Calculated properties

| crystal | space group | system | functional | average bond length from Ti to its 8 closest atoms [angstrom] |
|---|---|---|---|---|
| HfTiPd2Ni2Al2 | Pmn21, no. 31 | superlattice, 2/2 stacking | r²SCAN | 2.616 |